Simulation summary

Sn2PtS6 (R-3), nanosheet, 2 layers | rev-vdW-DF2 | E_vac − E_VBM: 6.68 eV
NbSe2Br2 (C2/m), nanosheet, 2 layers | LDA | E_vac − E_VBM: 5.39 eV